Computed values

amorphous InGaZnO_x (In/Ga/Zn molar ratio 2/1/2), Ga atom (neighbours O at 1.84, 1.97, 1.99 and 2.19 Å; H at 1.56 Å; nearest metal Ga at 3.07 Å; 1.56 Å from the defect) at an O vacancy with one H 2.9 Å away (charge -1; as H on metal; the missing O was bonded to 2 Ga and 1 Zn; the metals nearest to the vacant site are In at 2.1 Å, In at 2.1 Å, Zn at 2.2 Å, Zn at 3.3 Å and Ga at 3.4 Å); r2SCAN (remark: such values missed their lab check; a learned potential made the glass; it may ionize in a larger cell; metals trap two of the electrons, and in HSE06 such forms are almost never as stable as charge +1; includes a lasting rearrangement of the glass; the sign means little, as η is near 1); ⁷¹Ga quadrupolar coupling constant C_Q 18.3 MHz; electric field gradient asymmetry parameter 0.94
amorphous indium gallium oxide with an atomic In:Ga ratio of 1:2, Ga atom (bonded to 5 O at 1.91 to 2.03 Å), sample 3, generated by quenching, no defect introduced; r2SCAN with semicore states (remark: such values missed their lab check; a learned potential made the glass); ⁷¹Ga quadrupolar coupling constant C_Q 16.7 MHz
amorphous gallium zinc oxide with an atomic Ga:Zn ratio of 2:1, Ga atom (bonded to 4 O; 3.16 Å from the defect) at interstitial H (charge -1; as a hydroxyl; nearest metals Zn at 2.3 Å, Ga at 2.4 Å, Zn at 2.9 Å, Ga at 2.9 Å and Ga at 3.1 Å); HSE06 on r2SCAN geometries (remark: such values missed their lab check; a learned potential made the glass; metals trap two of the electrons; includes a lasting rearrangement of the glass); ⁷¹Ga quadrupolar coupling constant C_Q -11.7 MHz
amorphous In-Ga oxide (In:Ga = 2:1), Ga atom (bonded to 5 O at 1.85 to 2.29 Å), defect-free, quenched sample 4; r2SCAN with semicore states (remark: such values missed their lab check; a learned potential made the glass); ⁷¹Ga quadrupolar coupling constant C_Q 21.4 MHz
amorphous indium gallium oxide with an atomic In:Ga ratio of 3:1, Ga atom (bonded to 5 O; 2.60 Å from the defect) at interstitial H (charge -1; as H on metal; nearest metals In at 1.8 Å, In at 2.3 Å, Ga at 2.4 Å, Ga at 2.6 Å and Ga at 2.9 Å); r2SCAN (remark: such values missed their lab check; a learned potential made the glass; it may ionize in a larger cell; usually not the lowest form at this charge; the sign means little, as η is near 1); ⁷¹Ga quadrupolar coupling constant C_Q -21.1 MHz; electric field gradient asymmetry parameter 0.93
amorphous In-Ga-Zn oxide (In:Ga:Zn = 1:2:1), Ga atom (with a share of the trapped electrons; neighbours O at 1.91, 1.92 and 1.95 Å; nearest metal In at 2.67 Å; 1.71 Å from the defect) at an O vacancy with one H 3.5 Å away (charge -1; as H on metal; the missing O was bonded to 1 In and 2 Ga; the metals nearest to the vacant site are In at 1.5 Å, Ga at 1.7 Å, In at 2.6 Å, Ga at 2.9 Å and Ga at 3.2 Å); LAK on r2SCAN geometries (remark: such values missed their lab check; a learned potential made the glass; metals trap two of the electrons, and in HSE06 such forms are almost never as stable as charge +1; the sign means little, as η is near 1); ⁷¹Ga quadrupolar coupling constant C_Q 26.9 MHz; electric field gradient asymmetry parameter 0.90
amorphous InGaZnO_x (In/Ga/Zn molar ratio 2/3/1), Ga atom (bonded to 4 O; to 5 O without the defect; 3.02 Å from the defect) at interstitial H (charge +1; as a hydroxyl; nearest metals Ga at 2.4 Å, Ga at 2.6 Å, In at 2.7 Å, Ga at 2.8 Å and Ga at 3.0 Å); LAK on r2SCAN geometries (remark: such values missed their lab check; a learned potential made the glass); ⁷¹Ga quadrupolar coupling constant C_Q 10.5 MHz
amorphous InGaZnO4 with a low mass density of 5.53 g cm⁻³, Ga atom (with a share of the trapped electrons; neighbours O at 1.87, 1.91 and 1.92 Å; nearest metal Zn at 2.49 Å; 1.89 Å from the defect) at an O vacancy holding one H (charge -1; as H on metal; the missing O was bonded to 1 Ga and 2 Zn; nearest metals Zn at 1.2 Å, Zn at 1.8 Å, Ga at 1.9 Å, Zn at 3.3 Å and Ga at 3.8 Å); r2SCAN (remark: such values missed their lab check; a learned potential made the glass; it may ionize in a larger cell; metals trap two of the electrons, and in HSE06 such forms are almost never as stable as charge +1); ⁷¹Ga quadrupolar coupling constant C_Q -19.3 MHz; electric field gradient asymmetry parameter 0.21
amorphous In-Ga-Zn oxide (In:Ga:Zn = 3:2:1), Ga atom (bonded to 4 O; 3.49 Å from the defect) at an O vacancy holding one H (charge +1; as H on metal; the missing O was bonded to 3 In; nearest metals In at 2.0 Å, In at 2.5 Å, In at 3.2 Å, In at 3.3 Å and Ga at 3.5 Å); HSE06 on r2SCAN geometries (remark: such values missed their lab check; a learned potential made the glass; the sign means little, as η is near 1); ⁷¹Ga quadrupolar coupling constant C_Q 15.8 MHz
amorphous InGaZnO_x (In/Ga/Zn molar ratio 2/1/3), Ga atom (bonded to 5 O; 2.70 Å from the defect) at an O vacancy (charge 0; the missing O was bonded to 3 In; nearest metals In at 1.9 Å, In at 2.0 Å, In at 2.6 Å, Ga at 2.7 Å and Ga at 3.2 Å); HSE06 on r2SCAN geometries (remark: such values missed their lab check; a learned potential made the glass); ⁷¹Ga quadrupolar coupling constant C_Q 19.4 MHz
Ga2O3 (amorphous), Ga atom (bonded to 5 O; 3.80 Å from the defect) at an O vacancy holding two H (charge 0; as two H on metals; the missing O was bonded to 3 Ga; nearest metals Ga at 1.8 Å, Ga at 1.9 Å, Ga at 2.0 Å, Ga at 2.8 Å and Ga at 3.2 Å); HSE06 on r2SCAN geometries (remark: such values missed their lab check; a learned potential made the glass); ⁷¹Ga quadrupolar coupling constant C_Q 11.2 MHz
amorphous gallium zinc oxide with an atomic Ga:Zn ratio of 1:1, Ga atom (with a share of the trapped electrons; neighbours O at 1.85, 1.87 and 1.94 Å; nearest metal Ga at 2.59 Å; 3.73 Å from the defect) at interstitial H (charge -1; as a hydroxyl; nearest metals Zn at 2.2 Å, Zn at 2.4 Å, Ga at 2.5 Å, Ga at 3.0 Å and Ga at 3.0 Å); HSE06 on r2SCAN geometries (remark: such values missed their lab check; a learned potential made the glass; metals trap two of the electrons; includes a lasting rearrangement of the glass; the sign means little, as η is near 1); ⁷¹Ga quadrupolar coupling constant C_Q 14.3 MHz; electric field gradient asymmetry parameter 0.88
amorphous In-Ga oxide (In:Ga = 1:5), Ga atom (bonded to 5 O; 3.72 Å from the defect) at interstitial H (charge -1; as a hydroxyl; nearest metals Ga at 2.2 Å, Ga at 2.4 Å, In at 2.7 Å, In at 3.0 Å and Ga at 3.2 Å); r2SCAN (remark: such values missed their lab check; a learned potential made the glass; metals trap two of the electrons, and in HSE06 such forms are almost never as stable as charge +1; includes a lasting rearrangement of the glass); ⁷¹Ga quadrupolar coupling constant C_Q 9.8 MHz; electric field gradient asymmetry parameter 0.89
amorphous InGaZnO_x (In/Ga/Zn molar ratio 1/4/1), Ga atom (bonded to 4 O; 3.96 Å from the defect) at interstitial H (charge -1; as a hydroxyl; nearest metals Ga at 2.4 Å, In at 2.7 Å, Ga at 3.0 Å, Ga at 3.3 Å and Ga at 3.4 Å); r2SCAN (remark: such values missed their lab check; a learned potential made the glass; metals trap two of the electrons, and in HSE06 such forms are almost never as stable as charge +1; includes a lasting rearrangement of the glass); ⁷¹Ga quadrupolar coupling constant C_Q 29.5 MHz; electric field gradient asymmetry parameter 0.07
amorphous gallium zinc oxide with an atomic Ga:Zn ratio of 1:2, Ga atom (bonded to 5 O; to 4 O without the defect; 3.69 Å from the defect) at an O vacancy holding one H (charge +1; as H on metal; the missing O was bonded to 2 Ga and 1 Zn; nearest metals Ga at 2.1 Å, Zn at 2.3 Å, Ga at 2.4 Å, Ga at 3.0 Å and Zn at 3.2 Å); HSE06 on r2SCAN geometries (remark: such values missed their lab check; a learned potential made the glass; includes a lasting rearrangement of the glass); ⁷¹Ga quadrupolar coupling constant C_Q -18.8 MHz
amorphous gallium zinc oxide with an atomic Ga:Zn ratio of 5:1, Ga atom (bonded to 4 O; 2.91 Å from the defect) at interstitial H (charge -1; as H on metal; nearest metals Zn at 1.7 Å, Ga at 1.7 Å, Zn at 2.5 Å, Ga at 2.9 Å and Ga at 3.1 Å); LAK on r2SCAN geometries (remark: such values missed their lab check; a learned potential made the glass; usually not the lowest form at this charge); ⁷¹Ga quadrupolar coupling constant C_Q -18.4 MHz
amorphous InGaZnO_x (In/Ga/Zn molar ratio 1/3/2), Ga atom (bonded to 4 O; 2.87 Å from the defect) at an O vacancy holding one H (charge -1; as H on metal; the missing O was bonded to 2 Ga and 1 Zn; nearest metals Ga at 1.6 Å, Zn at 1.7 Å, Ga at 1.9 Å, Ga at 2.9 Å and Zn at 3.4 Å); HSE06 on r2SCAN geometries (remark: such values missed their lab check; a learned potential made the glass; it may ionize in a larger cell; metals trap two of the electrons, and in HSE06 such forms are almost never as stable as charge +1); ⁷¹Ga quadrupolar coupling constant C_Q 23.0 MHz
amorphous InGaZnO_x (In/Ga/Zn molar ratio 3/1/1), Ga atom (bonded to 3 O; to 4 O without the defect; 3.12 Å from the defect) at interstitial H (charge -1; as a hydroxyl; nearest metals In at 2.7 Å, In at 2.7 Å, In at 2.7 Å, In at 2.8 Å and Ga at 3.1 Å); HSE06 on r2SCAN geometries (remark: such values missed their lab check; a learned potential made the glass; metals trap two of the electrons, and in HSE06 such forms are almost never as stable as charge +1; includes a lasting rearrangement of the glass); ⁷¹Ga quadrupolar coupling constant C_Q 21.6 MHz
amorphous InGaZnO_x (In/Ga/Zn molar ratio 10/1/1), Ga atom (bonded to 4 O; 2.77 Å from the defect) at an O vacancy holding two H (charge +2; as one H on metal and a hydroxyl; the missing O was bonded to 2 Ga and 1 Zn; nearest metals Ga at 1.8 Å, Zn at 1.9 Å, Ga at 2.8 Å, Ga at 3.2 Å and In at 3.5 Å); HSE06 on r2SCAN geometries (remark: such values missed their lab check; a learned potential made the glass; the sign means little, as η is near 1); ⁷¹Ga quadrupolar coupling constant C_Q -18.4 MHz